DFT results

| Crystal | Space group | Theory | Formation energy per atom [eV/atom] |
|---|---|---|---|
| ReP2H8Br6 | Fm-3m | r2SCAN+rVV10 | -0.30 |
| ScAu2Al2 | I4/mmm | r2SCAN | -0.62 |
| TcAlSi | P4/nmm | r2SCAN | -0.68 |
| Mg11Co2 | I-43m | r2SCAN | 0.09 |